Simulation summary

According to r2SCAN+rVV10, one Br atom on free-standing monolayer 1H-WS2 with two S vacancies, one in each face and as close as they can be (at the transition state for passing through) (remark: bonds of the sheet break open; new bonds form within the sheet; an electronic state is unsure; within the noise) has a ν̃ of the 3rd highest guest mode (rigid sheet, harmonic, imaginary as negative) of -22 cm^-1.
At the r2SCAN+rVV10 level, one O atom on free-standing graphene with a divacancy whose 4 rim atoms are replaced by O (where it lands) shows a harmonic frequency of the adsorbate's highest mode (frozen substrate) of 727 cm^-1, a 2nd highest harmonic normal-mode frequency of the guest with all host atoms fixed of 462 cm^-1 and a 3rd largest harmonic wavenumber from the guest-only partial Hessian (sheet fixed) of 398 cm^-1.